Calculated properties

At the DFT-r2SCAN level, Ni₃Ga₂Al [P-3m1] shows a magnetization M of 0.00 μ_B/atom.
At the DFT-r2SCAN level, CsSc₂SbO₆ [R-3] shows a magnetization M of 0.00 μ_B/atom.
At the optB86b-vdW level, K₂Pt₃HfS₆ [R-3m] shows a magnetization M of 0.00 μ_B/atom.
At the r²SCAN+U level, ordered Cd₀.₅Zn₁.₅Ni₂PdPtO₈ [C2] shows a magnetization M of 0.00 μ_B/atom.
At the DFT-HSE06 level, Be₂Al₃BS₈ [P-4] shows a magnetization M of 0.00 μ_B/atom.
According to DFT-r2SCAN, MnIrSn [F-43m] has a magnetization M of 0.00 μ_B/atom.
According to DFT-HSE06, Al₃BC [P6₃/mmc] has a magnetization M of 0.00 μ_B/atom.
At the DFT-r2SCAN level, Zr₃Al₃C [Fd-3m] shows a magnetization M of 0.00 μ_B/atom.
According to DFT-r2SCAN, GeSi₈As₇ [P-3m1] has a magnetization M of 0.00 μ_B/atom.
According to DFT-r2SCAN, TmNbO₄ [C2/c] (remark: 4f moments left out) has a magnetization M of 0.00 μ_B/atom.
According to DFT-r2SCAN, Bi3S4Cl [C2/m] has a magnetization M of 0.00 μ_B/atom.
At the DFT-r2SCAN level, KLaAl₄Si₄ [P-3m1] shows a magnetization M of 0.00 μ_B/atom.
At the r²SCAN+rVV10 level, Ga₄Hf₄N₄S₃ [P-3m1] shows a magnetization M of 0.00 μ_B/atom.
According to DFT-r2SCAN, Na₃IrB [P1] (remark: the magnetic order is undecided) has a magnetization M of 0.01 μ_B/atom.
At the DFT-r2SCAN level, ordered Ba₀.₅Ca₀.₅NbO₃ [Pmn2₁] shows a magnetization M of 0.00 μ_B/atom.
According to r²SCAN+rVV10, Rb2Sn2S3 [I213] has a magnetization M of 0.00 μ_B/atom.